Calculated properties

| crystal | symmetry | system | method | remark | result |
|---|---|---|---|---|---|
| CrSn2 | P6222 | - | GGA-PBEsol | - | magnetic moment per atom 0.81 μB per atom |
| W2Au | I4/mmm | - | EAM (force field) | doubtful: it relaxed to a cell whose proportions differ from the given one's by over 8% | volume 17.8 Å3/atom |
| Ni6TaV | Pmm2 | +3.6% biaxial strain in (010), no Poisson relaxation | r²SCAN | - | mean nearest-neighbour (NN) spacing 2.478 Å; minimum distance from Ni to its nearest neighbors 2.445 Å; longest Ni bond length in the first coordination shell 2.724 Å |
| Hg2S4TeZn3 | Imm2 | - | mTASK | - | computed lowest direct band-gap energy E_dir 1.145 eV |
| GaMg4Pt2Sn | P-6m2 | +1% strain along [1-100], no Poisson relaxation | r2SCAN-L | - | N(E) within ~0.2 eV of E_F 0.183 states/eV per atom |
| MnScSi | P4/nmm | - | r²SCAN | - | volume 16.1 Å3/atom |
| NiSn2 | Fmmm | - | GGA-PBEsol | - | volume 18.5 Å3/atom |
| CrSe6W | P4/nmm | - | LAK | - | magnetic moment per atom 0.07 μB per atom |
| Zr2Si (dizirconium silicide) | Pnma | - | GGA-PBEsol | - | N(E) within ~0.4 eV of E_F 0.997 states/eV per atom |
| TaTi2Si3C6 | P3m1 | - | GGA-PBEsol | - | E_f -0.02 eV atom⁻¹ |
| C20H16Br2 | P-1 | at 3 GPa | r2SCAN+D4 | - | hole effective mass m_h* harmonically averaged over directions 2.498 m0 |
| Au2Cl8CsK | C2 | shear strain of +4.5% between the [010] and [001] directions | r²SCAN | doubtful | hole effective mass m_h* harmonically averaged over directions 6.113 m0 |
| AsF5Fr2O | I4mm | at 1.5 GPa | HSE | doubtful: two programs disagree under PBEsol | minimum distance from As to its nearest neighbors 1.652 Å |
| HfSTe | R-3m | at 4 GPa | r2SCAN+rVV10 | - | volume change -9.130 % |
| SiAs2O7 | P63/m | - | HSE | - | computed energy band gap 5.40 eV |
| AgScSeTe | P2/m | - | r²SCAN | - | hole effective mass m_h* harmonically averaged over directions 0.201 m0 |